1. Fm-3m VN(100) on Fd-3m Si(100): r2SCAN+rVV10 with HSE06 band edges (remark: this method failed a lab check: a barrier's change between two metals on one substrate) n-type SBH 0.725 eV, p-type SBH 0.390 eV